Simulation summary

Task: estimate the vdW-DF-cx result for Co2NiAl6 [P-3m1].
Answer: volume 15.1 Å³/atom

Q: What does GGA-PBEsol give for PbCaNb2O6 [P4/mmm]?
A: The volume is 12.9 Å³/atom.

Task: estimate the GGA-PBEsol result for SnFCl [P4/nmm].
Answer: lowest optical phonon at the zone centre (negative if imaginary) -55.34 cm⁻¹

Q: What does PBE+D3(BJ) give for SnPbO2 [P4mm]?
A: The lattice constant a is 3.919 Å, the lattice constant c is 4.858 Å, the density is 7.966 g/cm³, the mean distance to the nearest neighbour is 2.256 Å, the shortest distance from Sn to its first shell of neighbours is 2.221 Å and the longest distance from Sn to its first shell of neighbours is 2.221 Å.

Q: What does GGA-PBE give for Co2NiSi6 [Immm]?
A: The energy of formation is -0.46 eV/atom.

Q: What does PET-OMat-S (machine-learned potential) give for AgFeC2O6 [R-3] (under uniaxial strain of -3% in the [0001] direction) (remark: not the ground state; without LO-TO splitting)?
A: The top optical phonon is 1355 cm-1.

Q: What does GGA-PBEsol give for vanadium nitride (VN) [I4/mmm] (using the CrN cell parameters)?
A: The density of states within about 0.4 eV of the Fermi level is 0.856 states/eV per atom and the largest spin moment on one atom is 0.000 μB.

Task: estimate the GGA-PBEsol result for Si3GeSn2 [P3m1].
Answer: volume 25.2 Å³/atom

Task: estimate the WC result for Hf2W2N5 [C2/m].
Answer: theoretical band gap 0.00 eV

Q: What does AM05 give for WMoO6 [P4cc] (+0.75% uniaxial strain along [001]) (remark: doubtful)?
A: The mean electron mass is 0.22 m_e.

Task: estimate the GGA-PBEsol result for Y4As2S3 [P-6m2].
Answer: shear modulus (Hill average) 32.11 GPa, Young's modulus (Hill average) 83.49 GPa, elastic constant C11 116.7 GPa, elastic constant C12 61.34 GPa, elastic constant C13 34.33 GPa and elastic constant C33 133.5 GPa

Task: estimate the r2SCAN meta-GGA result for CrNbN2 [P4/mmm].
Answer: volume 10.3 Å³/atom